Task: estimate the r²SCAN with semicore states result for a Ga atom (bonded to 4 O at 1.82 to 1.89 Å) in amorphous InGaZnO4 (cooled at 3 K/ps) (defect-free, quenched sample 7) (remark: such values missed their lab check; a learned potential made the glass).
Answer: C_Q (e²qQ/h) of ⁷¹Ga 17.2 MHz